Task: estimate the PET-OMat-S (machine-learned potential) result for ZnSiPAs in R3m.
Answer: C44 36.24 GPa, ν_H 0.246, longitudinal sound velocity v_l (polycrystalline) 5.532 km/s, shear sound speed (polycrystalline) 3.209 km/s and Debye temperature Θ_D from the average sound velocity 383.8 K

Q: What does PET-MAD-S 1.6 (machine-learned potential) give for InBPAs in P3m1?
A: The C44 is 40.39 GPa, the ν_H is 0.259, the Vickers hardness (empirical model) is 7.239 GPa, the longitudinal sound velocity v_l (polycrystalline) is 5.447 km/s, the shear sound speed (polycrystalline) is 3.106 km/s and the Debye temperature Θ_D from the average sound velocity is 382.9 K.

Task: estimate the PET-OMat-S (machine-learned potential) result for AlCrNbC in P-6m2.
Answer: C44 119.4 GPa, ν_H 0.230, longitudinal sound velocity v_l (polycrystalline) 7.088 km/s, shear sound speed (polycrystalline) 4.199 km/s and Debye temperature Θ_D from the average sound velocity 586.9 K

Task: estimate the MACE-MPA-0 (machine-learned potential) result for Co6ZrYB4 in P6/mmm.
Answer: C44 144.5 GPa, Γ-point frequency of the computational cell's topmost phonon branch 707.8 cm^-1, energy relative to the composition-weighted average of YCo3B2 and ZrCo3B2 in their P6/mmm forms 18.27 meV atom⁻¹, ν_H 0.275, longitudinal sound velocity v_l (polycrystalline) 7.081 km/s and shear sound speed (polycrystalline) 3.945 km/s